{"formula": "Sn2SeTe", "sg": "R-3m", "xc": "DFT-r2SCAN", "lowest Γ-point phonon frequency excluding acoustic modes (imaginary reported as negative) [cm^-1]": -49.67}
{"formula": "ScSbSe₂Te", "sg": "R3m", "xc": "PBE+D3(BJ)", "lowest Γ-point phonon frequency excluding acoustic modes (imaginary reported as negative) [cm^-1]": 61.36}